Calculated properties

Pt3PdBi3Sb5 (P1) / revTPSS (remark: doubtful: it includes the strain energy of another functional's geometry) / ΔH_mix relative to Pt3PdBi8 (R-3) and Pt3PdSb8 (R-3): 10.43 meV atom⁻¹